First-principles data

Formula  Symmetry  System  Functional  Result
La3IrNi2Sn3  P31m  neutral Ir-on-La antisite, 27-atom cell  AM05  electronic density of states near the Fermi level (within about 0.4 eV) 0.583 states/eV per atom
monoclinic In4Se3S  #6  -  r2SCAN+D3(BJ)  atomic volume 28.8 Å³/atom